[r²SCAN] Dy3O4F (R-3m) (remark: 4f levels left out): theoretical E_gap = 4.85 eV
[r²SCAN] Y3CuP3 (P63/mmc): ρ = 4.92 g cm⁻³, atomisation energy per atom = 5.35 eV/atom, DOS at the Fermi level = 0.291 per eV per atom
[r²SCAN] ZnB4S7 (C2): net magnetization = 0.00 μ_B/atom
[Meep, on r2SCAN with the gap of HSE06] Al2Ga3In3Mg8Sr4N16 (Pm) (remark: a lower bound): wire grid polarizer contrast ratio at 193 nm = 64.4 dB
[rev-vdW-DF2] BiTlO2 (P4mm): ρ = 9.18 g cm⁻³, formation energy with respect to competing phases = 52 meV/atom
[r²SCAN] VAlO4 (P-1): r2SCAN high-frequency relative permittivity = 3.61
[r²SCAN] Ti8N7 (Fm-3m): shear modulus G = 151 GPa, modulus of elasticity in tension = 381 GPa
[HSE06] GaSiSe (R-3m): HSE06 minimum same-k energy spacing from the lowest conduction band to the next near the conduction band minimum (up to 5 eV) = 0.29 eV, HSE06 mean in-plane electron mass m*∥ = 0.16 m_0
[the bands' velocities (r2SCAN, with PBEsol's spin-orbit correction)] Be3Ta (R-3m), spin-orbit: if heavy: plasma frequency ωp (r²SCAN, with any spin-orbit correction) = 3.49 eV
[r2SCAN, quasi-harmonic to first order] calcite-type ScBO3 (R-3c): αV/3 at 300 K (r2SCAN) = 5.0 ppm/°C, mean linear CTE (300–1000 K, r2SCAN) = 6.3 ppm/°C, mode-averaged Grüneisen parameter at 300 K calculated with the r²SCAN functional = 0.95, thermal pressure coefficient αK_T at 300 K calculated with r²SCAN = 2.47 MPa/K [observed: linear thermal expansion coefficient 9.72 10⁻⁶/K (calcite type, along c, 298 K)]
[r2SCAN+rVV10] Mg3ZnO4 (Pm-3m): K0 = 177 GPa
[r2SCAN+U] Ta7Cu3O19 (P63): net magnetization = 0.00 μ_B/atom
[r²SCAN] NiRe4Ta5 (P4/m): average volume per atom = 15.9 Å³ per atom
[r²SCAN] Y8O7 (Fm-3m): net magnetization = 0.00 μ_B/atom
[Boltzmann equation in PET-MAD, on a structure that the potential relaxed and DFT didn't] IrLaO3 (R-3c), temperature: 300: mode-averaged relative phonon linewidth ⟨Γ/ω⟩ (MLFF + BTE, 300 K) = 36.65 %
[r2SCAN+U] NiPbNa2O4 (P2/m): formation energy = -1.46 eV/atom